First-principles data

crystal  system  method  remark  result
clean TiN(100) surface  C atom (in C2H5; bonded to 2 H and C, and to Ti of the surface) of the adsorbed product of the step ZnEt2 → ZnEt* + Et*, areal coverage of 0.86 per square nanometer  r2SCAN+rVV10  the product may have lower forms  C–H bond length 1.10 Å; internuclear distance of the carbon-carbon bond 1.52 Å; C–Ti(surf) bond length 2.17 Å; z − z(top heavy atom of the adsorbate-free surface) 2.3 Å
adsorbate-free Ag (111) facet  C atom (in C2H5; bonded to 2 H and C, and to Ag of the surface) of the adsorbed product of the step ZnEt2 → ZnEt* + Et*, areal coverage of 0.87 per square nanometer  r2SCAN+rVV10  the product may have lower forms  C–H bond length 1.09 Å; internuclear distance of the carbon-carbon bond 1.52 Å; C–Ag(surf) bond length 2.21 Å; z − z(top heavy atom of the adsorbate-free surface) 2.3 Å